Calculated properties

Task: estimate the r2SCAN meta-GGA result for substitutional Si replacing Hf at the monoclinic HfO$_{2}$ (101) twin boundary (most stable site, charge 0, one solute atom per 0.82 nm²).
Answer: solute-to-nearest-O distance for the Si solute 1.67 angstrom, Bader charge of the silicon solute 3.30 e and Voronoi cell volume of the Si solute 7.0 Å³